Simulation summary

1. W(110)/a-SiO$_{2}$/W(110) stack with 1.8 extra O atoms per nm², model's 3 W atoms bonded to nine W and one O in the electrode in a stack: PBEsol on r2SCAN geometries (remark: atoms' shifts narrowly missed their lab check; one small model of the interface; the stack has a lower, rebuilt form) mean initial-state W 4f binding energy shift relative to the electrode-interior average 0.30 eV, minimum initial-state ΔE$_{B}$(W 4f) relative to the mean E$_{B}$ inside the electrode 0.06 eV, maximum initial-state ΔE$_{B}$(W 4f) relative to the mean E$_{B}$ inside the electrode 0.54 eV